DFT results

compound, symmetry, functional, band gap by PBE0 [eV], experiment
Zn2SiO4, "Pnma, no. 62", PBE0, 5.41, "Zn2SiO4 (willemite, R-3): band gap 5.4 eV"
Na9RhSi6O18, "R3c, no. 161", PBE0, 5.25, -